DFT results

formula, space group, theory, energy of formation [eV/atom], measured
ThY8C2N4F6, Cm, r²SCAN, -2.6, -
Nb3VO22S4, P-1, r2SCAN+rVV10, -2.0, -
SnTa3, P4/nmm, r²SCAN, 0.1, -
MgCd2Se3, Cmc21, r2SCAN+rVV10, -1.0, -
ditantalum pentoxide, C2/m, r²SCAN, -3.0, Ta2O5 (phase not stated): formation enthalpy = -2090.9 kJ/mol (298 K)
Mo12Mg7Rb2O32, R-3m, r²SCAN, -2.3, -
InCd3HgLiTe2Se4, P-42_1m, r²SCAN, -0.7, -
Cd15SnTe16, I-43m, r2SCAN+rVV10, -0.5, -